{"compound": "K₄Na₃AgO₄", "space_group": "No. 121", "method": "WC", "effective mass of electrons [m0]": 0.34}
{"compound": "Rb₂AuF₅", "space_group": "No. 123", "method": "HSE", "remark": "doubtful", "effective mass of electrons [m0]": 2.13}
{"compound": "HfAuAl", "space_group": "No. 216", "method": "rMGGAC", "effective mass of electrons [m0]": 0.35}
{"compound": "Al₃GaPAs₂Sb", "space_group": "No. 1", "method": "GGA-PBEsol", "remark": "doubtful", "effective mass of electrons [m0]": 0.18}
{"compound": "BaZrAsPO₈", "space_group": "No. 8", "method": "r²SCAN", "remark": "doubtful", "effective mass of electrons [m0]": 1.73}
{"compound": "CsYIn₂BrCl₅", "space_group": "No. 1", "method": "GGA-PBEsol", "effective mass of electrons [m0]": 0.90}
{"compound": "MgZn₃Se₂Te₂", "space_group": "No. 8", "method": "MS0", "effective mass of electrons [m0]": 0.16}
{"compound": "Na3UO4", "space_group": "I4/mmm", "method": "HSE", "effective mass of electrons [m0]": 2.66}
{"compound": "Hf₂ZrS₃Se₃", "space_group": "No. 156", "method": "rVV10", "remark": "doubtful: the gap is so narrow that the bands may be inverted", "effective mass of electrons [m0]": 0.59}
{"compound": "Sr2CaZr3N6", "space_group": "C2/m", "method": "vdW-DF2", "remark": "doubtful", "effective mass of electrons [m0]": 0.30}
{"compound": "InGaAl₂Sb₄", "space_group": "No. 115", "method": "GGA-PBEsol", "remark": "doubtful", "effective mass of electrons [m0]": 0.04}
{"compound": "K₂LiSb", "space_group": "No. 160", "method": "r²SCAN", "effective mass of electrons [m0]": 0.19}
{"compound": "Cs₂NaAlBr₃F₃", "space_group": "No. 42", "method": "HSE", "effective mass of electrons [m0]": 0.45}
{"compound": "CsPbBiI₆", "space_group": "No. 149", "method": "TASK", "remark": "doubtful", "effective mass of electrons [m0]": 2.79}
{"compound": "Na₂Ag₂Br₃I", "space_group": "No. 123", "method": "SG4", "effective mass of electrons [m0]": 0.22}
{"compound": "SrAg₂Te₂", "space_group": "No. 164", "method": "HLE16", "effective mass of electrons [m0]": 0.20}
{"compound": "KZn₂BS₃Cl₂", "space_group": "No. 155", "method": "r²SCAN", "effective mass of electrons [m0]": 1.91}
{"compound": "Bi₄Se₄Br₃Cl", "space_group": "No. 8", "method": "rVV10", "effective mass of electrons [m0]": 0.34}
{"compound": "FeOsC8O8", "space_group": "C2/m", "method": "r2SCAN+rVV10", "remark": "doubtful", "effective mass of electrons [m0]": 4.49}
{"compound": "In₂S₂Se", "space_group": "No. 109", "method": "GGA-PBEsol", "effective mass of electrons [m0]": 0.25}
{"compound": "RbSnP", "space_group": "R3m", "method": "GGA-PBEsol", "remark": "doubtful", "effective mass of electrons [m0]": 0.34}
{"compound": "Al₄SnSb₂Te", "space_group": "No. 121", "method": "GGA-PBEsol", "effective mass of electrons [m0]": 0.37}
{"compound": "CaVZnF6", "space_group": "P312", "method": "r2SCAN+D3(BJ)", "effective mass of electrons [m0]": 0.58}
{"compound": "In3AlSb2As2", "space_group": "C2", "method": "HSEsol+SOC", "effective mass of electrons [m0]": 0.05}
{"compound": "Rb₂PdH₆", "space_group": "No. 225", "method": "MGGAC", "effective mass of electrons [m0]": 0.72}
{"compound": "LuWN3", "space_group": "P21/m", "method": "GGA-PBEsol", "effective mass of electrons [m0]": 0.43}
{"compound": "LuAg₂GaS₄", "space_group": "No. 82", "method": "GGA-PBEsol", "effective mass of electrons [m0]": 0.26}
{"compound": "RbLi₂ScAs₂", "space_group": "No. 164", "method": "SG4", "effective mass of electrons [m0]": 0.57}
{"compound": "LaYV₂O₈", "space_group": "No. 119", "method": "r2SCAN-L", "effective mass of electrons [m0]": 1.27}
{"compound": "Li₃BrICl", "space_group": "No. 9", "method": "PBEsol+D3(BJ)", "effective mass of electrons [m0]": 0.40}
{"compound": "InGeS₃", "space_group": "No. 12", "method": "TASK", "effective mass of electrons [m0]": 0.34}
{"compound": "B8As7P", "space_group": "P3m1", "method": "LDA", "effective mass of electrons [m0]": 0.31}